Calculated properties

| Crystal | Space group | Theory | Elastic constant C44 [GPa] | Poisson's ratio (Hill average) | Longitudinal speed of sound in a polycrystal [km/s] | Transverse speed of sound in a polycrystal [km/s] | Elastic Debye temperature [K] |
|---|---|---|---|---|---|---|---|
| Mg-V-Ir compound Mg3VIr4 | R-3m | SevenNet-0 (machine-learned potential) | 36.97 | 0.397 | 4.629 | 1.913 | 262.3 |